hydroxylated α-Al2O3(0001), with 15.3 bridging OH per nm², gain peak (mostly the O-H stretch of weakly hydrogen-bonded OH bonded to two Al; the higher in wavenumber of 2 such) in the infrared difference spectrum (after less before, reacting groups only, field normal to the surface, 20 cm-1 line width) of the step O-H* + HfBr4 → O-HfBr3* + HBr, 1.4 nm² cell by r2SCAN+rVV10 (remark: such values missed their lab check in r2SCAN+rVV10; the product may have lower forms) → harmonic wavenumber 3715 cm-1
cubic MgO [Fm$\bar{3}$m], interstitial tin, at the energy minimum of the migration path by DFT-PBEsol (remark: not checked against measurements) → relaxation volume (charge +2, Fermi level at the valence band top) 39.5 Å³, relaxation volume (charge +2, Fermi level at the conduction band bottom) 59.0 Å³
cubic OsSi [Pm$\bar{3}$m], freestanding (100) thin film (t = 1.91 nm), 13 atomic planes, both outermost planes Si, [010] transport at 300 K by DFT-r2SCAN (remark: not checked against measurements; magnetic here, unlike the bulk, perhaps spuriously; functionals differ widely on its moments; another spin state competes) → ballistic conductance per width (Fermi level shifted by -0.2 eV) 13.7 G₀/nm, ballistic conductance per width (Fermi level shifted by -0.1 eV) 14.4 G₀/nm, ballistic conductance per width (Fermi level shifted by +0.1 eV) 11.7 G₀/nm, ballistic conductance per width (Fermi level shifted by +0.2 eV) 10.3 G₀/nm
amorphous In-Ga oxide (In:Ga = 1:5), O atom (bonded to 1 In and 2 Ga at 1.86 to 2.06 Å), defect-free, quenched sample 3 by LAK on r2SCAN geometries (remark: such values missed their lab check; a learned potential made the glass) → quadrupole coupling C_Q of ¹⁷O 4.33 MHz
clean m-HfO$_2$(001), O atom (bonded to C, and to 2 Hf of the surface) of intact adsorbed CO2, surface concentration Γ = 0.95 nm⁻² by r2SCAN ΔSCF on r2SCAN+rVV10 geometries (remark: not checked against measurements; the surface is metastable, as it has a lower form) → core-level O 1s binding-energy shift (relative to O bonded to C in gaseous CO2) -2.97 eV, initial-state part of the O 1s shift (relative to O bonded to C in gaseous CO2) -0.28 eV, final-state (screening) part of the O 1s shift (relative to O bonded to C in gaseous CO2) -2.69 eV
a free-standing (001) film of 6 cation layers cut from polar orthorhombic (Pca21) HfO2, polar axis c, 1×2 cell, with 2 × (OH⁻ added on the positive face and H⁺ added on the negative face), doped with 1 Y for Hf and 1 interstitial H per 52 Å² cell, dopants in the middle layers by r2SCAN+rVV10 (remark: not checked against measurements; includes a rearrangement of a face) → solution energy (taking up bixbyite Y2O3 and H2O and giving off monoclinic HfO2) -0.224 eV per Y
Th diffusion along the coincidence-site-lattice interface between Ir(111) and N-terminated WC-structured TaN(0001), surface cell ratio 16:13, misorientation 13.9°, ε1 = 2.7% and ε2 = 2.7% in TaN by RPBE (remark: the same calculation in r2SCAN missed its lab check; an idealized interface; may depend on the cell's width) → migration barrier of the pair of substitutional Th and a vacancy on Ir sites (along [-101]) 4.64 eV, migration barrier of the pair of substitutional Th and a vacancy on Ir sites (along [1-21]) 4.64 eV, migration barrier of the Th interstitial or interstitialcy (along [-101]) 2.69 eV
initially bare Mo(110), then modified (added Br: 10.7 per nm²), recoil ejection of Br from the surface, kick along the outward normal to the Br atom, which has 1 Br-Mo bond to the surface and is outermost, 0.84 nm² cell at 0 K, one trajectory after a recoil of 2.502 eV by r2SCAN molecular dynamics (remark: the fragment may still share charge with the slab where its flight was stopped) → kinetic energy of the Br along the normal (at 23.08 fs) 2.22 eV, kinetic energy of the Br along the normal (at 43.15 fs) 1.88 eV, kinetic energy of the Br along the normal (at 69.83 fs) 1.47 eV, kinetic energy of the Br along the normal (at 100.22 fs) 1.12 eV, kinetic energy of the Br along the normal (at 128.87 fs) 0.89 eV, kinetic energy of the Br along the normal (at 164.87 fs) 0.73 eV
GaN(0001), with three Cl for every four top Ga atoms, ligand transfer Cl* + Hacac → acac* + HCl, which hands acac to a top Ga atom (originally bonded to 3 N and 2 Cl), 1.05 nm² cell by HSE06-D3(BJ)//r2SCAN+rVV10 (remark: not checked against measurements; includes a rearrangement after desorption; other bonds change too; the polar slab has an unscreened field) → desorption energy of the gaseous product -0.17 eV
β-Si$_3$N$_4$, phosphorus–oxygen complex (P$_{\mathrm{Si}}$–O$_{\mathrm{i}}$), net magnetization 1 μB (q = -2), 0 μB (q = -3), metastable geometry for q = -3 by DFT-r2SCAN (remark: one charge is never the lowest (negative U); this method missed its lab check) → transition level above valence band (-2/-3) 4.01 eV, transition level below conduction band (-2/-3) 0.98 eV
dissociation of adsorbed CH$_3$CH$_2$CH$_3$ into CH$_3$CHCH$_3$* and H* on Al-terminated NiAl(100) by harmonic transition-state theory on r2SCAN+rVV10//rev-vdW-DF2 (remark: the same calculation in rev-vdW-DF2 missed its lab check on barriers) → log10 of the forward rate constant in s⁻¹ (200 °C) 3.7, log10 of the forward rate constant in s⁻¹ (300 °C) 5.1, log10 of the forward rate constant in s⁻¹ (400 °C) 6.1, log10 of the backward rate constant in s⁻¹ (300 °C, per site at unit coverages) -0.1, log10 of the reaction probability per collision from the gas (300 °C) -7.5
elementary step CH$_3$CO* → CH$_3$* + CO* on Rh(111) at an O precoverage of 11.9 nm⁻², slab cell with a surface area of 1.01 nm² by r2SCAN+rVV10//rev-vdW-DF2 (remark: the same calculation in rev-vdW-DF2 missed its lab check on clean surfaces' barriers; the slab's lower magnetic state isn't used) → activation barrier from the adsorbed reactant 1.26 eV, reverse activation barrier from the separately adsorbed products 1.75 eV, energy of the transition state less that on the clean surface, both relative to the gas 1.03 eV
trigonal Ni$_2$Al$_3$ [P$\bar{3}$m1], oxygen atoms inserted at random interstitial positions, 6.0 per 100 lattice sites, begun near sites of Ni, with those atoms pushed between the sites instead by r2SCAN on PBEsol geometries (remark: not fully relaxed) → rough share of the projected density of states at the Fermi level (on Al) 14 %, rough share of the projected density of states at the Fermi level (on Ni) 84 %, rough share of the projected density of states at the Fermi level (on O) 2 %
AlP (F-43m) with Zn on 3.12% of the Al sites (7.6×10²⁰ cm⁻³), periodic array of neutral dopants, at the undoped r2SCAN lattice, no spin-orbit coupling by HSE06 on r2SCAN geometries (remark: not checked against measurements) → Fermi level below the valence band edge (undoped host with as many holes in rigid bands) 0.134 eV, density of states at the Fermi level (undoped host with as many holes in rigid bands) 8.2e+21 per eV per cm³
restructured C54 TiSi$_2$(001) with 0.6 N nm⁻² adsorbed on the initially bare surface, 1.57 nm² slab cell by r2SCAN+rVV10 (remark: a rebuilt layer, which a real surface needn't reach) → mean Bader charge before the modification (surface Ti bonded to 1 N of the added atoms) 1.23 e, mean Bader charge after the modification (surface Ti bonded to 1 N of the added atoms) 1.40 e, mean length of the intact back bonds to Si, Ti before the modification (surface Ti bonded to 1 N of the added atoms) 2.649 Å, mean length of the intact back bonds to Si, Ti after the modification (surface Ti bonded to 1 N of the added atoms) 2.686 Å
a-InZnO (In:Zn = 2:1), Zn atom (bonded to 4 O; 2.73 Å from the defect) at an O vacancy (charge +2; the missing O was bonded to 2 In and 1 Zn; nearest metals Zn at 1.5 Å, In at 2.1 Å, Zn at 2.7 Å, In at 2.9 Å and Zn at 3.1 Å) by DFT-r2SCAN (remark: such values missed their lab check; a learned potential made the glass) → quadrupole coupling C_Q of ⁶⁷Zn -14.1 MHz, field-gradient asymmetry η 0.42